Crystal, Space group, System, Functional, Remark, Isotropic component of the tin-119 hyperfine tensor [MHz], Anisotropic part (A∥ − a)/2 of the ¹¹⁹Sn hyperfine interaction [MHz]
rutile SnO2, P42/mnm, "Mo on Sn's site, charge 0, spin 1, about C2h symmetry, nucleus: Sn with 6 O at 2.06 to 2.08 Å, 3.2 Å from the atom with the most spin, mean of 2 alike", r2SCAN on HSE06 geometries, the isotropic part lacks core polarization, -491, -4.59